Relaxed structures from a DFT study of an As vacancy near the interface of Al2O3 on In0.5Ga0.5As(110)

They can include metastable forms and reference structures, such as a clean host or a free molecule. Learned potentials proposed many of the starting structures, and made any amorphous part.

A periodic cell (Al60As53Ga30H4In24O90, charge +1), relaxed in r2SCAN:
261
Lattice="11.849 0 0 0 12.4576 0 0.4713 -0.3127 30.4117" pbc="T T T"
As 1.655 4.141 0.1
As 1.618 8.237 0.151
As 7.342 8.265 0.159
As 1.633 12.452 0.288
As 7.826 4.158 0.436
Ga 3.09 6.204 0.451
Ga 9.065 1.907 0.632
Ga 8.885 6.471 0.662
Ga 8.913 10.032 0.718
Ga 2.742 10.303 0.744
Ga 2.778 2.114 0.804
As 7.722 12.288 0.781
H 8.53 12.303 2.062
In 0.22 4.135 2.307
In 0.27 8.225 2.401
In 6.044 8.214 2.438
In 6.109 4.173 2.471
As 4.426 6.167 2.548
As 10.44 6.204 2.542
In 0.157 12.353 2.457
As 10.491 2.033 2.598
As 4.457 2.123 2.578
As 10.439 10.239 2.617
As 4.396 10.261 2.555
In 5.833 12.399 2.651
As 1.691 4.115 4.529
As 7.634 8.233 4.549
Ga 8.998 2.014 4.593
Ga 3.059 2.051 4.634
As 7.665 4.103 4.585
Ga 3.118 6.149 4.617
Ga 9.035 6.18 4.606
As 1.741 8.214 4.58
Ga 3.066 10.301 4.635
Ga 8.988 10.308 4.62
As 1.732 12.391 4.573
As 7.602 12.396 4.618
In 0.126 -0.068 6.635
As 10.374 2.002 6.648
In 0.114 4.086 6.618
In 0.111 8.232 6.623
In 6.056 8.22 6.643
In 6.035 -0.059 6.707
As 4.441 2.021 6.692
In 6.059 4.085 6.659
As 4.457 6.149 6.687
As 10.37 6.159 6.693
As 4.465 10.302 6.665
As 10.372 10.316 6.663
As 1.727 -0.075 8.716
Ga 9.013 2.006 8.704
As 1.696 4.082 8.728
Ga 3.063 6.154 8.716
As 1.7 8.228 8.716
As 7.658 8.226 8.733
Ga 3.078 10.294 8.697
Ga 9.008 10.314 8.714
As 7.653 -0.068 8.757
Ga 3.072 2.019 8.751
As 7.651 4.075 8.751
Ga 9.008 6.15 8.763
As 4.478 10.279 10.727
In 6.027 -0.069 10.803
In 11.982 -0.078 10.787
As 4.442 2.002 10.82
As 10.385 2.007 10.761
In 6.048 4.069 10.82
In 11.987 4.077 10.837
As 4.444 6.137 10.771
In 6.058 8.193 10.8
In 11.952 8.226 10.793
As 10.365 10.31 10.776
As 10.369 6.138 10.869
Ga 8.931 1.995 12.738
As 1.796 -0.087 12.828
Ga 3.068 6.159 12.799
Ga 3.128 10.289 12.76
Ga 8.936 10.317 12.776
As 7.588 -0.062 12.894
As 1.786 4.039 12.901
As 1.731 8.232 12.855
As 7.644 8.196 12.916
Ga 3.235 1.983 12.984
As 7.599 4.091 12.959
Ga 9.037 6.121 12.966
As 10.429 1.978 14.719
In 11.876 12.272 14.717
As 10.265 10.238 14.817
As 4.529 10.393 14.773
As 4.461 6.13 14.869
In 12.001 8.32 14.94
In 5.939 3.856 15.024
In 0.278 4.024 15.023
In 6.062 8.248 15.006
In 6.069 0.064 15.058
As 10.527 6.112 15.075
As 4.23 1.941 15.226
Ga 8.914 1.559 16.542
Ga 3.048 7.108 16.513
Ga 3.065 10.662 16.685
As 7.894 3.809 16.917
Ga 8.912 10.234 16.881
As 1.305 0.086 17.044
Ga 0.972 2.587 17.142
Ga 9.083 5.987 17.062
As 7.604 8.007 17.171
As 1.507 8.771 17.155
As 7.525 12.255 17.29
H 4.019 10.918 17.902
H 7.16 3.663 18.224
O 10.356 10.197 18.225
O 3.483 6.553 18.284
Al 11.328 11.659 18.594
O 11.965 3.141 18.751
O 9.984 5.546 18.93
O 10.589 0.715 18.984
O 5.08 4.013 19.191
O 3.614 1.185 19.267
Al 2.266 0.086 19.448
Al 3.889 5.237 19.373
Al 11.338 4.588 19.515
O 5.108 9.013 19.509
Al 3.82 7.814 19.556
Al 7.086 8.513 19.6
O 8.037 9.981 19.561
Al 9.806 9.311 19.709
O 0.789 11.179 19.689
O 8.848 7.793 19.879
Al 11.337 1.848 20.074
Al 4.095 2.617 20.059
O 2.786 4.077 20.123
O 6.223 11.535 20.118
Al 8.979 6.147 20.295
O 3.162 11.098 20.29
O 1.204 1.257 20.423
O 2.263 8.268 20.36
Al 4.835 10.556 20.379
Al 6.302 4.011 20.501
O 7.359 5.438 20.521
O 0.676 5.63 20.456
O 4.549 6.487 20.457
Al 1.774 10.017 20.515
O 5.999 2.305 20.585
O 11.363 8.593 20.618
Al 6.259 0.63 20.831
O 10.646 3.554 20.795
Al 8.149 11.169 20.825
O 9.948 10.686 20.911
Al 0.763 7.375 20.951
O 8.013 0.495 21.144
O 6.699 7.987 21.354
Al 1.784 4.556 21.511
Al 5.928 6.367 21.598
O 10.691 1.186 21.736
O 3.57 2.332 21.815
Al 1.932 1.771 21.909
O 9.804 5.961 21.908
O 5.495 4.57 21.971
Al 11.147 9.98 21.998
O 5.124 0.395 22.117
O 4.953 10.134 22.148
Al 9.009 1.386 22.236
O 1.166 9.95 22.173
Al 10.071 4.204 22.341
O 7.719 10.464 22.437
O 1.098 3.206 22.5
Al 6.443 9.24 22.585
O 8.658 3.114 22.669
O 2.673 5.437 22.724
O 0.556 7.027 22.726
Al 11.484 0.416 23.104
O 1.439 0.501 23.058
Al 4.818 1.967 23.085
Al 10.623 7.152 23.063
O 5.166 6.669 23.152
O 10.444 8.872 23.212
Al 4.724 11.568 23.278
Al 4.388 5.053 23.406
O 11.05 11.244 23.357
O 8.922 0.427 23.734
Al 1.947 9.672 23.738
O 11.08 4.373 23.764
O 2.864 8.179 23.849
Al 1.973 6.604 23.937
O 6.425 1.92 23.953
Al 7.933 11.376 23.985
O 4.315 3.447 24.13
Al 7.54 3.266 24.174
O 6.141 8.729 24.223
O 3.211 10.87 24.187
O 6.226 11.663 24.218
O 4.079 0.737 24.254
Al 0.438 2.999 24.338
O 11.172 1.559 24.409
Al 4.513 7.689 24.429
Al 2.339 0.598 24.586
Al 10.713 10.034 24.634
O 6.878 4.747 24.681
O 10.108 6.706 24.668
O 3.62 6.04 24.934
O 2.061 2.284 24.988
O 0.694 9.678 24.951
O 8.851 10.259 24.985
Al 5.954 0.615 25.341
Al 9.483 1.265 25.253
Al 11.216 5.33 25.308
O 8.793 2.907 25.386
O 0.903 6.384 25.404
Al 3.706 2.811 25.644
O 12.075 3.841 25.9
Al 6.543 8.514 25.943
O 7.698 0.435 25.992
Al 3.324 11.027 26.018
O 2.063 -0.19 26.115
O 7.508 7.011 26.103
Al 9.256 7.032 26.202
O 4.801 8.209 26.16
Al 6.835 5.315 26.317
O 5.023 1.819 26.407
O 10.762 10.32 26.406
O 4.931 11.491 26.358
Al 3.776 5.625 26.676
O 2.985 4.008 26.786
O 10.179 5.645 26.801
Al 0.646 9.952 26.802
Al 8.971 10.102 26.814
O 10.067 1.404 26.905
O 2.513 9.722 26.875
O 7.123 9.823 26.968
O 5.365 5.453 27.12
Al 8.972 3.048 27.183
Al 1.172 6.822 27.157
Al 1.316 3.674 27.303
O 9.435 8.373 27.32
O 7.722 4.314 27.506
O 2.887 6.973 27.452
O 12.136 8.275 27.597
Al 3.722 8.576 27.565
Al 5.753 10.743 27.746
Al 7.916 0.339 27.757
O 0.942 1.97 27.845
Al 1.763 0.313 27.908
O 0.727 5.284 27.973
O 0.488 11.454 27.992
O 9.067 11.464 28.011
Al 4.972 1.229 28.145
O 3.404 0.579 28.305
Al 11.083 1.848 28.253
O 8.018 1.995 28.294
O 10.398 3.498 28.337
O 6.282 -0.116 28.353
Al 10.846 5.204 28.385
O 4.72 9.599 28.536
Al 10.661 8.252 28.645
Al 10.715 11.477 28.807
Al 6.942 3.336 28.883
O 5.422 2.589 29.1
O 10.507 6.606 29.38
O 10.693 0.709 29.521
O 10.581 9.809 29.512
H 4.643 5.909 29.727

A periodic cell (Al60As53Ga30H4In24O90, charge +1), relaxed in r2SCAN:
261
Lattice="11.849 0 0 0 12.4576 0 0.4713 -0.3127 30.4117" pbc="T T T"
As 1.659 4.106 0.142
As 1.647 8.206 0.175
As 7.363 8.261 0.188
As 1.639 12.41 0.309
As 7.832 4.145 0.436
Ga 3.11 6.161 0.485
Ga 9.084 1.908 0.65
Ga 8.903 6.462 0.677
Ga 8.936 10.038 0.732
Ga 2.742 10.273 0.819
As 7.735 12.283 0.795
Ga 2.764 2.071 0.861
H 8.539 12.295 2.08
In 0.239 4.093 2.36
In 0.293 8.186 2.427
In 6.133 4.126 2.505
In 6.066 8.175 2.475
In 0.18 12.321 2.498
As 10.501 1.996 2.638
As 4.468 2.079 2.617
As 4.449 6.122 2.582
As 10.456 6.167 2.561
As 4.415 10.22 2.615
As 10.46 10.205 2.639
In 5.856 12.359 2.698
As 7.688 4.04 4.627
As 1.708 4.056 4.588
Ga 9.057 6.123 4.638
As 1.763 8.156 4.612
As 7.652 8.175 4.59
As 1.748 12.337 4.627
Ga 3.081 1.994 4.689
Ga 9.026 1.954 4.664
Ga 3.144 6.089 4.661
Ga 3.087 10.246 4.703
Ga 9.013 10.247 4.654
As 7.626 12.336 4.668
As 4.466 1.944 6.749
As 10.391 1.927 6.745
In 0.139 4.009 6.692
In 6.093 4.005 6.721
As 4.484 6.068 6.732
As 10.392 6.083 6.727
In 6.079 8.145 6.694
In 0.14 8.156 6.663
As 4.488 10.232 6.74
As 10.394 10.24 6.703
In 0.146 12.317 6.699
In 6.067 12.324 6.771
As 1.744 8.136 8.747
Ga 3.081 1.929 8.803
Ga 9.042 1.908 8.836
As 1.712 3.992 8.811
As 7.679 3.975 8.825
Ga 3.103 6.054 8.776
Ga 9.041 6.056 8.809
As 7.682 8.131 8.78
Ga 3.112 10.212 8.791
Ga 9.039 10.213 8.764
As 1.742 12.292 8.789
As 7.678 12.293 8.835
As 4.495 6.026 10.824
In 12.006 8.102 10.825
As 4.515 10.184 10.841
As 10.402 10.187 10.821
As 4.45 1.898 10.883
As 10.4 1.895 10.942
In 6.079 3.945 10.903
In 12.017 3.957 10.947
As 10.4 6.023 10.897
In 6.096 8.095 10.864
In 6.063 12.305 10.896
In 11.999 12.273 10.867
Ga 8.954 10.218 12.812
Ga 3.075 1.882 12.935
Ga 3.152 5.94 12.869
As 1.775 8.041 12.887
Ga 3.162 10.107 12.887
As 1.816 12.2 12.919
As 7.626 3.934 13.049
Ga 9.021 5.973 12.961
As 7.679 8.076 12.963
As 7.663 12.321 12.979
Ga 9.117 1.928 13.081
As 1.722 3.93 13.076
In 11.773 8.088 14.743
As 10.321 10.219 14.805
In 11.965 12.253 14.878
As 4.621 1.863 15.007
As 10.429 5.87 14.998
As 4.395 5.989 15.021
In 6.069 8.008 15.041
As 4.502 10.1 14.979
As 10.727 2.057 15.123
In 6.132 3.993 15.238
In 6.216 12.166 15.16
In 0.654 4.208 15.573
Ga 2.399 6.235 16.548
Ga 2.769 9.733 16.686
Ga 8.968 10.132 16.841
Ga 3.406 1.221 16.922
Ga 9.386 1.368 17.044
As 0.992 8.144 17.043
As 1.766 12.001 16.98
As 8.058 3.66 17.124
Ga 9.09 5.938 17.062
As 7.618 7.952 17.193
As 7.666 12.161 17.349
H 3.531 9.299 18.098
O 3.347 6.541 18.218
O 10.337 10.158 18.267
H 7.291 3.676 18.438
O 11.867 3.25 18.693
O 10.547 0.777 18.835
O 3.5 1.394 18.862
O 9.964 5.633 18.915
O 4.984 4.1 19.078
Al 10.926 11.556 19.194
Al 2.125 0.111 19.318
Al 3.798 7.971 19.27
Al 3.821 5.348 19.369
Al 11.318 4.664 19.46
O 5.225 9.088 19.539
Al 7.047 8.518 19.611
O 8.048 9.961 19.645
Al 9.751 9.223 19.686
O 0.727 11.257 19.757
Al 11.357 2.029 19.883
Al 4.019 2.731 19.944
O 8.79 7.773 19.888
O 2.761 4.146 20.137
O 6.241 11.624 20.087
O 3.198 11.223 20.159
O 1.204 1.333 20.293
Al 8.943 6.136 20.285
O 4.544 6.655 20.32
O 2.237 8.377 20.251
O 5.911 2.354 20.425
Al 6.234 4.075 20.361
O 0.643 5.721 20.436
Al 4.87 10.609 20.368
O 7.309 5.471 20.493
Al 1.83 10.108 20.483
O 11.288 8.649 20.627
O 10.049 10.889 20.73
Al 6.283 0.73 20.793
O 10.589 3.668 20.791
Al 8.063 11.258 20.765
Al 0.763 7.465 20.886
O 8.03 0.595 21.073
O 6.713 8.015 21.38
Al 1.708 4.636 21.47
Al 5.861 6.432 21.515
O 10.707 1.233 21.602
O 3.544 2.239 21.649
Al 1.878 1.814 21.819
O 5.369 4.615 21.829
O 9.752 6.038 21.914
Al 11.169 10.048 21.943
O 5.167 0.442 22.07
O 1.187 10.005 22.127
O 4.966 10.206 22.123
Al 9.043 1.483 22.164
Al 10.041 4.296 22.329
O 1.09 3.248 22.449
O 7.748 10.546 22.39
O 8.646 3.177 22.65
Al 6.466 9.296 22.56
O 2.615 5.497 22.686
O 0.543 7.134 22.685
O 1.412 0.542 22.97
Al 11.46 0.487 23.015
Al 4.784 2.005 23.002
Al 10.605 7.238 23.017
O 5.133 6.691 23.092
O 10.403 8.964 23.141
Al 4.722 11.631 23.246
Al 4.33 5.095 23.32
O 11.036 11.311 23.278
O 8.929 0.509 23.662
O 11.088 4.452 23.724
Al 1.946 9.712 23.701
O 2.865 8.228 23.816
O 6.39 1.978 23.9
Al 1.948 6.67 23.898
O 4.251 3.472 24.014
Al 7.938 11.466 23.95
Al 7.519 3.311 24.14
O 3.196 10.924 24.138
O 4.046 0.779 24.165
O 6.142 8.763 24.182
O 6.227 11.721 24.173
O 11.154 1.631 24.32
Al 0.43 3.063 24.28
Al 4.512 7.713 24.38
Al 2.309 0.628 24.508
O 10.123 6.798 24.64
Al 10.7 10.104 24.579
O 6.838 4.779 24.654
O 2.035 2.314 24.925
O 3.605 6.072 24.885
O 0.676 9.733 24.893
O 8.853 10.343 24.94
Al 9.487 1.334 25.197
Al 5.949 0.673 25.292
O 8.78 2.964 25.348
Al 11.219 5.399 25.27
O 0.901 6.444 25.378
Al 3.679 2.851 25.561
O 12.069 3.893 25.849
O 7.702 0.487 25.929
Al 6.536 8.547 25.904
Al 3.309 11.079 25.973
O 2.04 -0.145 26.05
O 7.508 7.049 26.067
O 4.795 8.236 26.107
Al 9.257 7.086 26.172
O 4.988 1.86 26.338
Al 6.824 5.355 26.29
O 4.921 11.542 26.293
O 10.757 10.361 26.356
Al 3.767 5.665 26.627
O 2.974 4.043 26.719
O 10.077 1.456 26.848
O 10.181 5.695 26.762
O 2.502 9.762 26.817
Al 0.634 9.991 26.759
Al 8.971 10.151 26.771
O 7.12 9.871 26.908
Al 8.97 3.1 27.145
O 5.352 5.506 27.088
Al 1.168 6.865 27.137
Al 1.306 3.712 27.246
O 9.429 8.425 27.294
O 2.884 7.013 27.415
O 7.717 4.359 27.481
Al 3.718 8.616 27.508
O 12.131 8.321 27.572
Al 7.914 0.383 27.702
Al 5.746 10.791 27.682
Al 1.747 0.358 27.839
O 0.932 2.014 27.801
O 0.731 5.314 27.941
O 0.48 11.499 27.954
O 9.066 11.511 27.971
Al 4.946 1.273 28.09
Al 11.071 1.89 28.22
O 8.027 2.032 28.247
O 6.273 -0.065 28.281
O 3.384 0.598 28.255
O 10.393 3.543 28.296
Al 10.846 5.246 28.351
O 4.724 9.638 28.462
Al 10.652 8.291 28.624
Al 10.71 11.515 28.791
Al 6.95 3.362 28.86
O 5.422 2.628 29.031
O 10.508 6.642 29.351
O 10.69 0.749 29.491
O 10.577 9.848 29.493
H 4.658 5.855 29.756

A periodic cell (Al60As53Ga30H4In24O90, charge +2, net moment 1 μB), relaxed in r2SCAN:
261
Lattice="11.849 0 0 0 12.4576 0 0.4713 -0.3127 30.4117" pbc="T T T"
As 1.67 4.134 0.128
As 1.646 8.227 0.165
As 7.351 8.268 0.191
As 1.649 12.446 0.29
As 7.82 4.148 0.433
Ga 3.116 6.191 0.475
Ga 9.07 1.911 0.65
Ga 8.887 6.467 0.682
Ga 8.924 10.039 0.744
Ga 2.786 2.106 0.841
Ga 2.751 10.299 0.776
As 7.728 12.289 0.795
H 8.54 12.306 2.075
In 0.243 4.12 2.341
In 0.294 8.21 2.415
In 6.136 4.154 2.503
In 6.063 8.201 2.475
In 0.186 12.349 2.475
As 10.508 2.022 2.622
As 4.477 2.107 2.612
As 4.452 6.149 2.577
As 10.459 6.189 2.555
As 4.416 10.249 2.583
As 10.468 10.232 2.632
In 5.857 12.385 2.691
Ga 9.037 1.991 4.641
As 1.72 4.092 4.572
As 7.702 4.078 4.619
Ga 3.15 6.125 4.649
Ga 9.07 6.158 4.631
As 1.771 8.19 4.599
As 7.671 8.212 4.578
Ga 9.028 10.286 4.644
As 1.76 12.375 4.602
Ga 3.09 2.031 4.675
Ga 3.094 10.282 4.664
As 7.64 12.374 4.652
In 0.154 8.2 6.65
As 4.489 1.99 6.735
As 10.41 1.974 6.72
In 0.155 4.053 6.67
In 6.111 4.051 6.707
As 4.505 6.114 6.717
As 10.412 6.126 6.723
In 6.099 8.19 6.672
As 4.509 10.276 6.691
As 10.417 10.286 6.691
In 0.165 12.365 6.67
In 6.086 12.369 6.748
Ga 3.124 6.111 8.749
As 1.765 8.189 8.735
Ga 3.133 10.263 8.724
Ga 9.065 10.27 8.747
Ga 3.119 1.983 8.788
Ga 9.067 1.968 8.8
As 1.748 4.045 8.787
As 7.703 4.034 8.815
Ga 9.065 6.111 8.8
As 7.711 8.186 8.761
As 1.776 12.349 8.753
As 7.709 12.35 8.807
As 4.516 6.086 10.809
In 0.187 8.166 10.814
In 6.123 8.151 10.831
As 4.545 10.24 10.756
As 10.443 10.251 10.803
In 0.183 12.343 10.819
In 6.093 -0.105 10.855
As 4.5 1.961 10.879
As 10.434 1.964 10.9
In 0.195 4.023 10.904
In 6.118 4.021 10.898
As 10.438 6.09 10.901
Ga 3.153 6.046 12.833
Ga 3.203 10.204 12.784
Ga 9.013 10.261 12.794
As 7.717 -0.088 12.917
Ga 3.139 1.94 12.932
As 1.813 8.141 12.886
As 7.727 8.138 12.929
As 1.839 12.279 12.881
Ga 9.096 1.976 12.986
As 1.781 3.997 13.036
As 7.695 4.039 13.041
Ga 9.121 6.074 12.998
As 10.326 10.224 14.835
As 4.609 10.266 14.79
In 11.929 12.277 14.781
As 4.531 6.04 14.928
In 11.98 8.243 14.885
As 4.646 1.926 15.024
In 6.134 8.148 15
As 10.576 1.997 15.057
As 10.546 6.042 15.105
In 6.304 12.272 15.1
In 6.243 3.98 15.246
In 0.451 4.038 15.37
Ga 2.934 6.89 16.498
Ga 3.133 10.313 16.698
Ga 3.323 1.406 16.926
Ga 8.94 10.145 16.859
As 1.631 12.262 16.928
Ga 9.37 1.345 17.096
Ga 9.117 5.966 17.11
As 1.412 8.567 17.122
As 8.115 3.675 17.157
As 7.599 7.962 17.203
As 7.624 12.165 17.357
H 4.12 10.463 17.909
O 3.498 6.605 18.292
O 10.301 10.132 18.279
H 7.295 3.743 18.434
O 11.835 3.238 18.72
O 10.508 0.768 18.837
O 3.483 1.402 18.872
O 9.966 5.651 18.953
O 5.004 4.08 19.121
Al 10.882 11.54 19.201
Al 2.091 0.121 19.307
Al 3.833 5.304 19.398
Al 11.3 4.65 19.498
Al 3.789 7.865 19.549
O 5.104 9.036 19.547
Al 7.009 8.486 19.628
Al 9.711 9.203 19.704
O 7.999 9.937 19.655
O 0.693 11.247 19.714
Al 11.325 2.015 19.908
O 8.745 7.753 19.916
Al 4.014 2.703 19.976
O 2.746 4.126 20.134
O 6.198 11.592 20.089
O 3.128 11.237 20.19
O 1.17 1.316 20.31
Al 8.928 6.12 20.326
O 2.22 8.365 20.328
Al 4.799 10.611 20.338
O 5.894 2.317 20.439
Al 6.235 4.032 20.43
O 7.295 5.445 20.542
O 0.64 5.708 20.458
O 4.484 6.543 20.493
Al 1.77 10.114 20.496
O 11.263 8.628 20.63
O 10.012 10.862 20.736
Al 6.244 0.691 20.813
O 10.551 3.66 20.814
Al 8.02 11.227 20.785
Al 0.723 7.444 20.946
O 7.993 0.561 21.085
O 6.644 7.994 21.387
Al 1.706 4.61 21.491
O 10.667 1.21 21.607
Al 5.883 6.368 21.608
O 3.512 2.234 21.671
Al 1.847 1.791 21.839
O 5.397 4.548 21.912
O 9.727 6.019 21.949
Al 11.122 10.025 21.966
O 5.114 0.419 22.076
O 1.135 9.993 22.138
O 4.912 10.189 22.101
Al 9.001 1.455 22.179
Al 10.007 4.27 22.362
O 7.708 10.516 22.404
O 1.059 3.23 22.46
Al 6.406 9.288 22.57
O 8.606 3.152 22.66
O 2.604 5.47 22.712
O 0.51 7.109 22.724
O 1.372 0.519 22.984
Al 11.419 0.466 23.028
Al 4.746 1.98 23.03
Al 10.573 7.211 23.061
O 5.145 6.641 23.17
O 10.363 8.936 23.153
Al 4.672 11.605 23.25
O 10.989 11.288 23.291
Al 4.315 5.059 23.381
O 8.893 0.48 23.671
Al 1.908 9.683 23.714
O 11.056 4.429 23.753
O 2.835 8.197 23.82
O 6.354 1.942 23.911
Al 1.925 6.634 23.935
Al 7.898 11.441 23.972
O 4.21 3.436 24.053
O 3.16 10.889 24.148
O 4.003 0.747 24.178
Al 7.474 3.28 24.156
O 6.087 8.761 24.194
O 6.183 11.691 24.169
O 11.113 1.611 24.329
Al 0.395 3.039 24.309
Al 4.476 7.691 24.414
Al 2.265 0.602 24.527
Al 10.661 10.079 24.597
O 6.794 4.748 24.671
O 10.089 6.774 24.674
O 1.996 2.287 24.944
O 3.56 6.048 24.918
O 0.636 9.703 24.901
O 8.814 10.31 24.953
Al 9.446 1.306 25.209
Al 5.906 0.629 25.31
Al 11.186 5.373 25.305
O 8.74 2.937 25.36
O 0.867 6.419 25.404
Al 3.639 2.818 25.598
O 7.668 0.445 25.933
O 12.037 3.867 25.878
Al 6.501 8.532 25.915
Al 3.277 11.055 25.987
O 2.001 -0.176 26.064
O 7.47 7.03 26.074
O 4.764 8.214 26.135
Al 9.217 7.062 26.203
Al 6.787 5.334 26.305
O 4.893 11.517 26.299
O 4.963 1.833 26.352
O 10.722 10.34 26.369
O 2.939 4.015 26.75
Al 3.729 5.637 26.662
O 10.139 5.668 26.789
O 2.469 9.735 26.826
Al 0.601 9.97 26.773
Al 8.936 10.128 26.789
O 10.04 1.43 26.858
O 7.086 9.851 26.924
O 5.318 5.478 27.107
Al 8.936 3.081 27.157
Al 1.134 6.845 27.163
Al 1.272 3.691 27.283
O 9.393 8.405 27.316
O 2.851 6.99 27.44
O 7.685 4.34 27.493
Al 3.682 8.595 27.535
O 12.096 8.302 27.587
Al 7.884 0.36 27.711
Al 5.713 10.771 27.697
O 0.903 1.988 27.822
Al 1.717 0.33 27.866
O 0.693 5.296 27.964
O 0.448 11.472 27.969
O 9.035 11.489 27.984
Al 4.924 1.251 28.104
O 3.364 0.573 28.243
Al 11.04 1.865 28.225
O 6.244 -0.087 28.291
O 7.987 2.012 28.252
O 10.362 3.516 28.309
Al 10.809 5.222 28.375
O 4.682 9.63 28.485
Al 10.621 8.276 28.641
Al 10.679 11.497 28.802
Al 6.917 3.345 28.872
O 5.39 2.605 29.056
O 10.484 6.626 29.369
O 10.664 0.73 29.5
O 10.555 9.832 29.506
H 4.671 5.888 29.754
